Relaxed structures from a DFT study of Co substituting for Si at the (114)[1-10] symmetric tilt grain boundary in C11b MoSi2

They can include metastable forms and reference structures, such as a clean host or a free molecule. Learned potentials proposed many of the starting structures, and made any amorphous part.

A periodic cell (1 Co, 48 Mo and 95 Si atoms), relaxed in r2SCAN with the first 24 atoms held:
144
Lattice="6.792 -5.9819 0 6.792 5.9819 0 0 0 24.0344" pbc="T T T"
Si 7.597 -3.349 0.242
Si 5.333 2.633 0.242
Si 9.861 2.633 0.242
Mo 2.32 -0.952 0.492
Mo 6.848 -0.952 0.492
Mo 11.376 -0.952 0.492
Si 2.655 1.518 0.981
Si 7.183 1.518 0.981
Si 11.711 1.518 0.981
Si 4.716 -1.73 1.651
Si 9.244 -1.73 1.651
Si 6.98 4.252 1.651
Si 2.054 0.121 22.04
Si 6.582 0.121 22.04
Si 11.11 0.121 22.04
Si 6.552 -2.538 22.349
Si 4.288 3.444 22.349
Si 8.816 3.444 22.349
Mo 6.556 -5.119 22.925
Mo 4.292 0.863 22.925
Mo 8.82 0.863 22.925
Si 4.53 -1.563 23.307
Si 9.058 -1.563 23.307
Si 6.794 4.419 23.307
Mo 7.028 -5.203 2.067
Mo 4.764 0.779 2.066
Mo 9.292 0.779 2.067
Si 6.958 -2.636 2.565
Si 4.693 3.346 2.566
Si 9.222 3.346 2.564
Si 2.469 -0.046 3.019
Si 6.997 -0.048 3.017
Si 11.525 -0.048 3.017
Mo 4.719 -3.475 3.519
Mo 9.247 -3.473 3.523
Mo 6.982 2.508 3.52
Si 4.72 -0.902 4.059
Si 9.247 -0.903 4.063
Si 6.984 5.081 4.061
Si 6.978 -4.332 4.502
Si 9.242 1.649 4.503
Si 4.714 1.65 4.501
Mo 2.458 -1.769 4.998
Mo 6.985 -1.769 5.003
Mo 11.511 -1.77 5.003
Si 2.45 0.795 5.532
Si 6.979 0.788 5.519
Si 11.503 0.784 5.519
Si 4.713 -2.624 5.987
Si 9.24 -2.621 5.997
Si 6.978 3.361 5.987
Mo 0.184 -0.053 6.482
Mo 4.713 -0.054 6.481
Mo 9.237 -0.056 6.492
Si 6.976 -3.47 7.022
Si 4.705 2.522 7.024
Si 9.24 2.514 7.017
Si 2.444 -0.896 7.483
Si 6.969 -0.904 7.488
Si 11.496 -0.897 7.496
Mo 6.964 1.65 7.975
Mo 11.499 1.643 7.974
Mo 2.439 1.655 7.995
Si 9.226 -1.767 8.531
Si 4.708 -1.749 8.49
Si 6.963 4.239 8.486
Si 6.973 -5.191 8.939
Si 4.699 0.795 8.916
Si 9.234 0.772 8.944
Mo 6.941 -2.636 9.446
Mo 9.225 3.349 9.41
Mo 4.688 3.363 9.429
Si 2.448 -0.098 10.012
Si 6.953 -0.1 10.006
Si 11.45 -0.136 10.059
Si 4.732 -3.475 10.342
Si 7 2.554 10.353
Si 9.201 -3.395 10.538
Mo 4.736 -0.853 10.907
Mo 7.02 5.125 10.921
Mo 9.165 -0.87 10.982
Si 6.786 -4.401 11.32
Si 4.517 1.575 11.273
Si 9.033 1.571 11.296
Si 3.753 -2.651 12.276
Si 5.978 3.393 12.301
Co 8.017 -2.896 12.494
Mo 2.345 0.774 12.469
Mo 11.23 0.919 12.515
Mo 6.73 1.007 12.507
Si 6.516 -1.408 12.732
Si 1.879 -1.591 13.022
Si 10.842 -1.583 12.971
Si 6.59 -4.306 13.645
Si 4.388 1.697 13.654
Si 8.89 1.722 13.681
Mo 4.351 -0.819 14.039
Mo 8.849 -0.741 14.078
Mo 6.574 5.189 14.093
Si 8.968 -3.376 14.485
Si 4.4 -3.363 14.555
Si 6.646 2.627 14.578
Si 2.094 0.032 14.99
Si 6.6 0.035 14.996
Si 11.115 0.025 15.018
Mo 6.625 -2.506 15.474
Mo 4.353 3.452 15.532
Mo 8.885 3.472 15.537
Si 6.621 -5.085 16.044
Si 4.352 0.882 16.055
Si 8.878 0.896 16.056
Si 4.374 -1.669 16.487
Si 8.879 -1.656 16.47
Si 6.619 4.325 16.506
Mo 2.083 1.764 16.976
Mo 6.604 1.764 17.006
Mo 11.144 1.768 17.002
Si 2.084 -0.79 17.507
Si 6.611 -0.797 17.501
Si 11.136 -0.792 17.513
Si 6.618 -3.36 17.958
Si 4.341 2.617 17.98
Si 8.872 2.616 17.986
Mo 4.34 0.05 18.476
Mo 8.866 0.051 18.481
Mo 13.395 0.054 18.483
Si 4.337 -2.521 19.01
Si 8.864 -2.521 19.005
Si 6.6 3.464 19.014
Si 2.073 0.895 19.474
Si 6.6 0.894 19.48
Si 11.127 0.895 19.48
Mo 2.072 -1.645 19.98
Mo 6.601 -1.646 19.971
Mo 11.125 -1.647 19.977
Si 6.597 -4.235 20.479
Si 4.332 1.744 20.483
Si 8.861 1.745 20.484
Si 4.326 -0.786 20.921
Si 8.852 -0.785 20.921
Si 6.589 5.198 20.921
Mo 8.866 -3.35 21.419
Mo 4.339 -3.35 21.423
Mo 6.601 2.631 21.425

A periodic cell (1 Co, 48 Mo and 95 Si atoms), relaxed in r2SCAN with the first 24 atoms held:
144
Lattice="6.792 -5.9819 0 6.792 5.9819 0 0 0 24.0344" pbc="T T T"
Si 7.597 -3.349 0.242
Si 5.333 2.633 0.242
Si 9.861 2.633 0.242
Mo 2.32 -0.952 0.492
Mo 6.848 -0.952 0.492
Mo 11.376 -0.952 0.492
Si 2.655 1.518 0.981
Si 7.183 1.518 0.981
Si 11.711 1.518 0.981
Si 4.716 -1.73 1.651
Si 9.244 -1.73 1.651
Si 6.98 4.252 1.651
Si 2.054 0.121 22.04
Si 6.582 0.121 22.04
Si 11.11 0.121 22.04
Si 6.552 -2.538 22.349
Si 4.288 3.444 22.349
Si 8.816 3.444 22.349
Mo 6.556 -5.119 22.925
Mo 4.292 0.863 22.925
Mo 8.82 0.863 22.925
Si 4.53 -1.563 23.307
Si 9.058 -1.563 23.307
Si 6.794 4.419 23.307
Mo 7.04 -5.205 2.07
Mo 4.777 0.777 2.068
Mo 9.304 0.777 2.067
Si 6.968 -2.64 2.566
Si 4.704 3.345 2.565
Si 9.232 3.343 2.565
Si 2.484 -0.053 3.015
Si 7.012 -0.052 3.016
Si 11.54 -0.052 3.016
Mo 4.735 -3.48 3.521
Mo 9.263 -3.48 3.519
Mo 7 2.503 3.518
Si 4.742 -0.909 4.059
Si 9.267 -0.909 4.06
Si 7.005 5.078 4.067
Si 6.999 -4.336 4.505
Si 4.736 1.645 4.499
Si 9.263 1.643 4.498
Mo 2.484 -1.778 5.005
Mo 7.006 -1.777 5.003
Mo 11.536 -1.775 5.002
Si 2.477 0.779 5.517
Si 7.003 0.78 5.518
Si 11.535 0.775 5.521
Si 4.745 -2.633 5.992
Si 9.266 -2.633 5.986
Si 7.006 3.354 5.986
Mo 0.219 -0.061 6.496
Mo 4.744 -0.066 6.484
Mo 9.269 -0.065 6.487
Si 7.001 -3.483 7.035
Si 4.74 2.511 7.014
Si 9.279 2.495 7.013
Si 2.478 -0.911 7.486
Si 7.001 -0.922 7.495
Si 11.538 -0.902 7.5
Mo 2.471 1.636 7.968
Mo 7.009 1.642 7.971
Mo 11.529 1.631 7.987
Si 4.739 -1.767 8.503
Si 9.256 -1.776 8.483
Si 7.014 4.245 8.479
Si 9.281 0.744 8.917
Si 4.741 0.78 8.912
Si 7.008 -5.158 9.031
Mo 9.287 3.309 9.45
Mo 4.719 3.354 9.419
Mo 6.994 -2.587 9.453
Si 2.493 -0.124 10.015
Si 6.987 -0.094 10.019
Si 11.518 -0.167 10.11
Si 7.027 2.567 10.331
Si 4.885 -3.638 10.366
Si 9.276 -3.496 10.35
Mo 4.768 -0.832 10.885
Mo 7.077 5.089 10.912
Mo 9.223 -0.955 10.962
Si 8.963 1.466 11.259
Si 4.553 1.572 11.266
Si 3.456 -2.643 11.949
Si 5.962 3.4 12.235
Si 8.049 -2.864 12.285
Si 6.686 -4.887 12.415
Co 5.648 -2.978 12.451
Mo 11.021 0.791 12.548
Mo 2.356 0.852 12.48
Mo 6.743 1.059 12.51
Si 10.85 -1.631 13.042
Si 6.578 -1.213 13.011
Si 1.9 -1.54 13.12
Si 4.391 1.734 13.669
Si 8.886 1.733 13.668
Mo 4.329 -0.785 14.046
Mo 8.8 -0.786 14.089
Mo 6.531 5.167 14.063
Si 4.375 -3.411 14.492
Si 8.889 -3.39 14.56
Si 6.624 2.666 14.568
Si 2.05 0.058 15.013
Si 11.118 0.052 15.011
Si 6.588 0.09 15.066
Mo 6.576 -2.461 15.491
Mo 4.31 3.463 15.533
Mo 8.867 3.483 15.527
Si 6.577 -5.032 15.966
Si 4.319 0.895 16.057
Si 8.859 0.905 16.063
Si 4.33 -1.665 16.485
Si 8.829 -1.652 16.494
Si 6.587 4.347 16.51
Mo 2.053 1.769 16.994
Mo 6.584 1.779 17.008
Mo 11.104 1.773 16.995
Si 2.058 -0.782 17.509
Si 6.585 -0.803 17.505
Si 11.108 -0.781 17.509
Si 6.581 -3.355 17.947
Si 4.317 2.623 17.99
Si 8.851 2.623 17.99
Mo 4.322 0.058 18.476
Mo 8.845 0.059 18.484
Mo 13.374 0.064 18.466
Si 4.323 -2.514 19.008
Si 8.843 -2.514 19.01
Si 6.581 3.474 19.017
Si 2.053 0.899 19.479
Si 6.582 0.9 19.482
Si 11.111 0.903 19.475
Mo 2.059 -1.64 19.976
Mo 6.584 -1.641 19.976
Mo 11.112 -1.64 19.978
Si 6.585 -4.231 20.477
Si 4.322 1.747 20.485
Si 8.849 1.747 20.487
Si 4.316 -0.783 20.922
Si 8.841 -0.783 20.923
Si 6.579 5.204 20.917
Mo 4.331 -3.348 21.422
Mo 8.858 -3.349 21.422
Mo 6.594 2.634 21.426

A periodic cell (48 Mo and 96 Si atoms), relaxed in r2SCAN with the first 24 atoms held:
144
Lattice="6.792 -5.9819 0 6.792 5.9819 0 0 0 24.0344" pbc="T T T"
Si 7.597 -3.349 0.242
Si 5.333 2.633 0.242
Si 9.861 2.633 0.242
Mo 2.32 -0.952 0.492
Mo 6.848 -0.952 0.492
Mo 11.376 -0.952 0.492
Si 2.655 1.518 0.981
Si 7.183 1.518 0.981
Si 11.711 1.518 0.981
Si 4.716 -1.73 1.651
Si 9.244 -1.73 1.651
Si 6.98 4.252 1.651
Si 2.054 0.121 22.04
Si 6.582 0.121 22.04
Si 11.11 0.121 22.04
Si 6.552 -2.538 22.349
Si 4.288 3.444 22.349
Si 8.816 3.444 22.349
Mo 6.556 -5.119 22.925
Mo 4.292 0.863 22.925
Mo 8.82 0.863 22.925
Si 4.53 -1.563 23.307
Si 9.058 -1.563 23.307
Si 6.794 4.419 23.307
Mo 7.044 -5.202 2.062
Mo 4.78 0.78 2.062
Mo 9.308 0.78 2.062
Si 6.97 -2.636 2.558
Si 4.706 3.346 2.558
Si 9.234 3.346 2.558
Si 2.487 -0.051 3.008
Si 7.015 -0.051 3.008
Si 11.543 -0.051 3.008
Mo 4.739 -3.477 3.512
Mo 9.267 -3.477 3.512
Mo 7.003 2.505 3.512
Si 4.745 -0.904 4.051
Si 9.273 -0.904 4.051
Si 7.009 5.078 4.051
Si 7.003 -4.334 4.49
Si 4.74 1.648 4.49
Si 9.268 1.648 4.49
Mo 2.486 -1.773 4.993
Mo 7.013 -1.773 4.992
Mo 11.541 -1.773 4.992
Si 2.482 0.784 5.506
Si 7.01 0.784 5.506
Si 11.538 0.784 5.506
Si 4.747 -2.626 5.975
Si 9.275 -2.626 5.975
Si 7.011 3.356 5.975
Mo 0.222 -0.059 6.47
Mo 4.75 -0.059 6.47
Mo 9.278 -0.059 6.47
Si 7.013 -3.47 7.004
Si 4.749 2.512 7.004
Si 9.277 2.511 7.004
Si 2.485 -0.901 7.472
Si 7.013 -0.901 7.472
Si 11.541 -0.902 7.472
Mo 2.483 1.639 7.964
Mo 7.011 1.64 7.964
Mo 11.539 1.639 7.964
Si 4.747 -1.75 8.471
Si 9.275 -1.75 8.471
Si 7.011 4.232 8.471
Si 7.018 -5.2 8.91
Si 4.754 0.781 8.911
Si 9.282 0.781 8.91
Mo 7.002 -2.635 9.41
Mo 4.738 3.347 9.411
Mo 9.266 3.347 9.411
Si 2.489 -0.121 10.025
Si 7.017 -0.122 10.025
Si 11.545 -0.121 10.025
Si 4.779 -3.447 10.334
Si 9.306 -3.447 10.333
Si 7.043 2.535 10.333
Mo 4.781 -0.869 10.904
Mo 9.309 -0.869 10.903
Mo 7.045 5.113 10.904
Si 6.797 -4.423 11.29
Si 4.532 1.558 11.289
Si 9.06 1.558 11.29
Si 3.726 -2.631 12.254
Si 8.258 -2.63 12.257
Si 5.991 3.352 12.254
Mo 2.211 0.953 12.51
Mo 6.738 0.954 12.511
Mo 11.268 0.953 12.509
Si 1.871 -1.519 13.002
Si 6.399 -1.52 13
Si 10.927 -1.519 13.002
Si 6.604 -4.253 13.668
Si 4.34 1.729 13.668
Si 8.867 1.728 13.669
Mo 4.277 -0.78 14.08
Mo 8.805 -0.78 14.081
Mo 6.541 5.202 14.08
Si 4.351 -3.346 14.574
Si 8.88 -3.346 14.575
Si 6.615 2.636 14.574
Si 2.043 0.051 15.026
Si 6.571 0.051 15.026
Si 11.1 0.051 15.026
Mo 6.584 -2.505 15.529
Mo 4.32 3.477 15.53
Mo 8.848 3.477 15.529
Si 6.58 -5.079 16.069
Si 4.316 0.903 16.069
Si 8.844 0.903 16.069
Si 4.321 -1.649 16.508
Si 8.849 -1.649 16.508
Si 6.585 4.333 16.508
Mo 2.048 1.772 17.01
Mo 6.576 1.772 17.01
Mo 11.104 1.772 17.01
Si 2.053 -0.785 17.523
Si 6.58 -0.785 17.523
Si 11.109 -0.785 17.523
Si 6.58 -3.357 17.992
Si 4.316 2.624 17.993
Si 8.844 2.624 17.992
Mo 4.314 0.058 18.488
Mo 8.842 0.058 18.488
Mo 13.37 0.058 18.488
Si 4.316 -2.513 19.021
Si 8.843 -2.513 19.021
Si 6.579 3.469 19.021
Si 2.052 0.9 19.489
Si 6.58 0.9 19.489
Si 11.108 0.9 19.489
Mo 2.055 -1.642 19.981
Mo 6.583 -1.642 19.981
Mo 11.111 -1.642 19.981
Si 6.583 -4.235 20.49
Si 4.319 1.747 20.49
Si 8.847 1.747 20.49
Si 4.314 -0.783 20.928
Si 8.842 -0.783 20.928
Si 6.577 5.199 20.928
Mo 4.328 -3.349 21.428
Mo 8.856 -3.349 21.428
Mo 6.592 2.632 21.428

A periodic cell (48 Mo and 96 Si atoms), relaxed in r2SCAN with the first 24 atoms held:
144
Lattice="6.792 -5.9819 0 6.792 5.9819 0 0 0 24.0344" pbc="T T T"
Si 7.597 -3.349 0.242
Si 5.333 2.633 0.242
Si 9.861 2.633 0.242
Mo 2.32 -0.952 0.492
Mo 6.848 -0.952 0.492
Mo 11.376 -0.952 0.492
Si 2.655 1.518 0.981
Si 7.183 1.518 0.981
Si 11.711 1.518 0.981
Si 4.716 -1.73 1.651
Si 9.244 -1.73 1.651
Si 6.98 4.252 1.651
Si 2.054 0.121 22.04
Si 6.582 0.121 22.04
Si 11.11 0.121 22.04
Si 6.552 -2.538 22.349
Si 4.288 3.444 22.349
Si 8.816 3.444 22.349
Mo 6.556 -5.119 22.925
Mo 4.292 0.863 22.925
Mo 8.82 0.863 22.925
Si 4.53 -1.563 23.307
Si 9.058 -1.563 23.307
Si 6.794 4.419 23.307
Mo 7.051 -5.197 2.065
Mo 4.786 0.785 2.067
Mo 9.315 0.785 2.064
Si 6.976 -2.63 2.556
Si 4.711 3.353 2.558
Si 9.239 3.354 2.557
Si 2.495 -0.043 3.01
Si 7.024 -0.044 3.005
Si 11.552 -0.045 3.005
Mo 4.748 -3.469 3.512
Mo 9.276 -3.468 3.518
Mo 7.012 2.513 3.514
Si 4.755 -0.892 4.049
Si 9.285 -0.894 4.048
Si 7.019 5.089 4.051
Si 7.016 -4.324 4.487
Si 4.749 1.661 4.491
Si 9.279 1.661 4.485
Mo 2.5 -1.758 4.997
Mo 7.026 -1.759 4.994
Mo 11.553 -1.761 4.995
Si 2.494 0.805 5.517
Si 7.022 0.801 5.5
Si 11.555 0.793 5.498
Si 4.762 -2.609 5.967
Si 9.292 -2.609 5.978
Si 7.024 3.375 5.972
Mo 0.238 -0.043 6.474
Mo 4.764 -0.042 6.477
Mo 9.294 -0.042 6.469
Si 7.035 -3.465 6.986
Si 4.759 2.535 7.012
Si 9.297 2.521 6.988
Si 7.037 -0.883 7.446
Si 2.498 -0.877 7.469
Si 11.557 -0.885 7.474
Mo 2.492 1.667 7.983
Mo 7.035 1.672 7.952
Mo 11.567 1.665 7.952
Si 4.766 -1.731 8.454
Si 9.308 -1.745 8.484
Si 7.021 4.258 8.476
Si 7.042 -5.183 8.921
Si 4.748 0.819 8.913
Si 9.326 0.799 8.892
Mo 7.026 -2.588 9.435
Mo 4.75 3.372 9.423
Mo 9.299 3.366 9.436
Si 7.03 -0.043 9.918
Si 2.503 -0.077 10.027
Si 11.596 -0.094 10.042
Si 4.848 -3.499 10.296
Si 7.041 2.576 10.333
Si 9.259 -3.38 10.494
Mo 4.835 -0.861 10.883
Mo 9.319 -0.836 10.89
Mo 7.07 5.136 10.9
Si 6.987 -4.328 11.307
Si 9.043 1.524 11.254
Si 4.536 1.581 11.313
Si 3.413 -2.548 11.924
Si 7.268 -1.558 11.91
Si 6.025 3.359 12.287
Mo 6.803 0.946 12.449
Mo 2.262 0.881 12.518
Mo 11.255 1.067 12.534
Si 10.919 -1.491 12.941
Si 5.588 -2.549 13.008
Si 1.848 -1.501 13.128
Si 6.834 -4.408 13.702
Si 4.349 1.703 13.681
Si 8.874 1.746 13.66
Mo 4.248 -0.797 14.102
Mo 8.846 -0.746 14.055
Mo 6.508 5.169 14.11
Si 8.888 -3.278 14.454
Si 6.607 2.593 14.582
Si 4.209 -3.412 14.7
Si 6.566 -0.009 14.942
Si 11.079 0.019 15.036
Si 2.049 0.052 15.067
Mo 6.573 -2.536 15.518
Mo 4.325 3.457 15.53
Mo 8.819 3.473 15.551
Si 6.556 -5.092 16.086
Si 4.324 0.891 16.068
Si 8.817 0.878 16.064
Si 8.833 -1.662 16.47
Si 4.323 -1.65 16.527
Si 6.559 4.32 16.528
Mo 2.046 1.764 17
Mo 6.574 1.752 17.003
Mo 11.089 1.757 17.036
Si 2.04 -0.791 17.539
Si 6.581 -0.793 17.501
Si 11.091 -0.799 17.525
Si 6.576 -3.361 17.979
Si 4.307 2.615 17.985
Si 8.832 2.608 18.01
Mo 4.31 0.049 18.492
Mo 8.835 0.048 18.49
Mo 13.361 0.049 18.497
Si 4.311 -2.522 19.029
Si 8.838 -2.519 19.013
Si 6.571 3.458 19.025
Si 2.047 0.9 19.482
Si 6.575 0.89 19.487
Si 11.099 0.887 19.503
Mo 2.05 -1.646 19.986
Mo 6.579 -1.648 19.979
Mo 11.107 -1.65 19.983
Si 6.58 -4.237 20.489
Si 4.316 1.743 20.489
Si 8.841 1.741 20.493
Si 4.312 -0.786 20.929
Si 8.837 -0.788 20.927
Si 6.574 5.195 20.932
Mo 4.326 -3.353 21.435
Mo 8.854 -3.352 21.427
Mo 6.59 2.629 21.431

A periodic cell (1 Co, 48 Mo and 95 Si atoms, net moment 1 μB), relaxed in r2SCAN with the first 24 atoms held:
144
Lattice="6.792 -5.9819 0 6.792 5.9819 0 0 0 24.0344" pbc="T T T"
Si 7.597 -3.349 0.242
Si 5.333 2.633 0.242
Si 9.861 2.633 0.242
Mo 2.32 -0.952 0.492
Mo 6.848 -0.952 0.492
Mo 11.376 -0.952 0.492
Si 2.655 1.518 0.981
Si 7.183 1.518 0.981
Si 11.711 1.518 0.981
Si 4.716 -1.73 1.651
Si 9.244 -1.73 1.651
Si 6.98 4.252 1.651
Si 2.054 0.121 22.04
Si 6.582 0.121 22.04
Si 11.11 0.121 22.04
Si 6.552 -2.538 22.349
Si 4.288 3.444 22.349
Si 8.816 3.444 22.349
Mo 6.556 -5.119 22.925
Mo 4.292 0.863 22.925
Mo 8.82 0.863 22.925
Si 4.53 -1.563 23.307
Si 9.058 -1.563 23.307
Si 6.794 4.419 23.307
Mo 7.03 -5.202 2.058
Mo 4.767 0.779 2.058
Mo 9.295 0.779 2.058
Si 6.959 -2.636 2.557
Si 4.695 3.347 2.559
Si 9.223 3.346 2.555
Si 2.472 -0.048 3.007
Si 7.001 -0.05 3.007
Si 11.528 -0.049 3.01
Mo 4.721 -3.476 3.51
Mo 9.249 -3.474 3.512
Mo 6.986 2.506 3.508
Si 4.724 -0.902 4.047
Si 6.987 5.08 4.05
Si 9.251 -0.902 4.053
Si 6.981 -4.332 4.489
Si 9.246 1.648 4.487
Si 4.718 1.651 4.489
Mo 2.461 -1.771 4.98
Mo 6.99 -1.771 4.987
Mo 11.516 -1.768 4.991
Si 2.455 0.79 5.505
Si 6.983 0.785 5.5
Si 11.508 0.788 5.509
Si 4.718 -2.623 5.972
Si 9.246 -2.622 5.978
Si 6.983 3.36 5.971
Mo 0.188 -0.052 6.465
Mo 4.719 -0.055 6.459
Mo 9.245 -0.057 6.473
Si 6.975 -3.464 7.002
Si 4.716 2.521 7.007
Si 9.242 2.511 6.983
Si 2.451 -0.895 7.454
Si 6.978 -0.897 7.472
Si 11.5 -0.897 7.481
Mo 6.971 1.646 7.948
Mo 11.5 1.638 7.966
Mo 2.45 1.652 7.965
Si 4.708 -1.755 8.456
Si 9.222 -1.75 8.491
Si 6.971 4.238 8.473
Si 6.978 -5.201 8.897
Si 4.725 0.783 8.903
Si 9.228 0.784 8.922
Mo 9.225 3.349 9.346
Mo 6.947 -2.645 9.395
Mo 4.699 3.366 9.422
Si 2.467 -0.111 9.991
Si 6.95 -0.116 10.03
Si 11.495 -0.115 10.036
Si 7.034 2.516 10.315
Si 4.592 -3.429 10.367
Si 9.248 -3.422 10.367
Mo 4.725 -0.872 10.863
Mo 7.067 5.11 10.923
Mo 9.226 -0.858 10.953
Si 6.782 -4.431 11.235
Si 4.507 1.566 11.291
Si 9.101 1.671 11.312
Si 6.003 3.355 12.249
Si 8.271 -2.636 12.375
Mo 11.267 0.915 12.525
Mo 2.196 0.956 12.528
Mo 6.785 1.012 12.468
Si 4.96 -2.643 12.555
Si 2.078 -1.568 12.933
Co 6.636 -1.334 12.915
Si 10.948 -1.553 13.029
Si 8.93 1.781 13.621
Si 6.674 -4.263 13.675
Si 4.407 1.657 13.684
Mo 4.275 -0.831 14.113
Mo 8.91 -0.755 14.099
Mo 6.599 5.194 14.059
Si 8.942 -3.36 14.607
Si 6.658 2.615 14.55
Si 4.301 -3.394 14.664
Si 6.593 -0.007 14.938
Si 2.063 0.032 15.028
Si 11.175 0.029 15.048
Mo 6.623 -2.536 15.548
Mo 4.361 3.466 15.54
Mo 8.87 3.469 15.523
Si 6.616 -5.085 16.072
Si 4.356 0.872 16.065
Si 8.857 0.895 16.056
Si 4.349 -1.658 16.521
Si 8.876 -1.652 16.507
Si 6.61 4.322 16.501
Mo 2.078 1.76 17.024
Mo 6.604 1.761 17.001
Mo 11.135 1.762 17.035
Si 2.074 -0.795 17.525
Si 6.608 -0.791 17.503
Si 11.131 -0.796 17.526
Si 6.607 -3.361 17.999
Si 4.34 2.612 17.991
Si 8.862 2.613 17.992
Mo 4.337 0.047 18.494
Mo 13.391 0.05 18.493
Mo 8.863 0.052 18.493
Si 4.333 -2.521 19.028
Si 8.861 -2.52 19.023
Si 6.596 3.459 19.017
Si 2.069 0.893 19.493
Si 6.595 0.895 19.482
Si 11.123 0.89 19.499
Mo 2.067 -1.647 19.985
Mo 6.596 -1.645 19.986
Mo 11.125 -1.648 19.985
Si 6.594 -4.237 20.49
Si 4.331 1.743 20.489
Si 8.856 1.744 20.489
Si 4.323 -0.786 20.929
Si 8.849 -0.785 20.927
Si 6.586 5.195 20.928
Mo 4.336 -3.352 21.434
Mo 8.865 -3.352 21.431
Mo 6.6 2.631 21.428

A periodic cell (1 Co, 48 Mo and 95 Si atoms, net moment 1.8 μB), relaxed in r2SCAN with the first 24 atoms held:
144
Lattice="6.792 -5.9819 0 6.792 5.9819 0 0 0 24.0344" pbc="T T T"
Si 7.597 -3.349 0.242
Si 5.333 2.633 0.242
Si 9.861 2.633 0.242
Mo 2.32 -0.952 0.492
Mo 6.848 -0.952 0.492
Mo 11.376 -0.952 0.492
Si 2.655 1.518 0.981
Si 7.183 1.518 0.981
Si 11.711 1.518 0.981
Si 4.716 -1.73 1.651
Si 9.244 -1.73 1.651
Si 6.98 4.252 1.651
Si 2.054 0.121 22.04
Si 6.582 0.121 22.04
Si 11.11 0.121 22.04
Si 6.552 -2.538 22.349
Si 4.288 3.444 22.349
Si 8.816 3.444 22.349
Mo 6.556 -5.119 22.925
Mo 4.292 0.863 22.925
Mo 8.82 0.863 22.925
Si 4.53 -1.563 23.307
Si 9.058 -1.563 23.307
Si 6.794 4.419 23.307
Mo 7.04 -5.207 2.06
Mo 4.776 0.776 2.06
Mo 9.304 0.776 2.06
Si 6.967 -2.641 2.559
Si 4.703 3.342 2.56
Si 9.231 3.341 2.559
Si 2.483 -0.056 3.009
Si 7.012 -0.056 3.009
Si 11.539 -0.056 3.009
Mo 4.735 -3.483 3.511
Mo 9.263 -3.483 3.511
Mo 6.999 2.499 3.512
Si 4.74 -0.911 4.053
Si 9.268 -0.911 4.054
Si 7.004 5.07 4.053
Si 6.998 -4.343 4.49
Si 4.735 1.64 4.492
Si 9.263 1.639 4.492
Mo 2.481 -1.783 4.99
Mo 7.008 -1.783 4.987
Mo 11.537 -1.782 4.992
Si 2.475 0.775 5.506
Si 7.004 0.773 5.508
Si 11.532 0.772 5.508
Si 4.741 -2.637 5.976
Si 9.27 -2.636 5.977
Si 7.005 3.344 5.978
Mo 0.213 -0.074 6.469
Mo 4.743 -0.071 6.469
Mo 9.272 -0.07 6.472
Si 7.004 -3.485 6.998
Si 4.742 2.5 7.007
Si 9.273 2.497 7.007
Si 2.478 -0.918 7.47
Si 7.006 -0.918 7.472
Si 11.533 -0.916 7.482
Mo 2.478 1.622 7.951
Mo 7.006 1.625 7.965
Mo 11.53 1.623 7.965
Si 4.741 -1.766 8.476
Si 9.266 -1.772 8.483
Si 7.004 4.213 8.479
Si 7.008 -5.218 8.916
Si 4.745 0.771 8.916
Si 9.279 0.758 8.92
Mo 6.996 -2.657 9.381
Mo 4.728 3.328 9.415
Mo 9.265 3.325 9.411
Si 2.479 -0.141 9.99
Si 7.013 -0.142 10.014
Si 11.521 -0.145 10.041
Si 4.796 -3.477 10.338
Si 7.044 2.519 10.344
Si 9.267 -3.467 10.355
Mo 4.786 -0.881 10.909
Mo 9.284 -0.904 10.937
Mo 7.036 5.093 10.904
Si 6.826 -4.41 11.313
Si 4.531 1.546 11.31
Si 9.067 1.532 11.298
Si 3.729 -2.651 12.248
Si 5.957 3.337 12.261
Si 8.363 -2.722 12.439
Mo 2.28 0.837 12.391
Mo 6.768 0.944 12.488
Mo 11.291 0.934 12.507
Si 1.868 -1.554 13.03
Si 6.449 -1.51 12.972
Si 10.895 -1.539 13.048
Si 6.728 -4.241 13.701
Si 4.209 1.752 13.707
Si 8.877 1.758 13.672
Mo 4.288 -0.789 14.048
Mo 8.807 -0.713 14.07
Mo 6.533 5.195 14.068
Co 8.901 -3.391 14.523
Si 4.379 -3.349 14.569
Si 6.607 2.628 14.571
Si 2.048 0.131 14.964
Si 6.563 0.056 15.023
Si 11.11 0.061 15.036
Mo 6.557 -2.483 15.545
Mo 8.855 3.488 15.528
Mo 4.361 3.491 15.561
Si 6.603 -5.057 16.065
Si 4.297 0.925 16.064
Si 8.847 0.908 16.068
Si 8.846 -1.682 16.442
Si 4.322 -1.641 16.499
Si 6.593 4.345 16.502
Mo 6.581 1.779 17.011
Mo 11.104 1.779 17.013
Mo 2.049 1.762 17.056
Si 2.057 -0.775 17.508
Si 6.588 -0.781 17.513
Si 11.109 -0.781 17.519
Si 6.586 -3.347 17.989
Si 4.316 2.634 17.994
Si 8.846 2.63 17.989
Mo 4.321 0.06 18.492
Mo 8.846 0.056 18.486
Mo 13.371 0.061 18.495
Si 4.317 -2.508 19.016
Si 8.846 -2.509 19.014
Si 6.582 3.474 19.017
Si 2.054 0.905 19.484
Si 6.583 0.902 19.485
Si 11.11 0.903 19.486
Mo 2.057 -1.64 19.985
Mo 6.585 -1.638 19.987
Mo 11.113 -1.638 19.99
Si 6.585 -4.231 20.487
Si 8.848 1.749 20.484
Si 4.319 1.75 20.487
Si 4.314 -0.78 20.925
Si 8.842 -0.781 20.925
Si 6.58 5.203 20.926
Mo 4.329 -3.347 21.432
Mo 8.857 -3.347 21.436
Mo 6.594 2.635 21.432
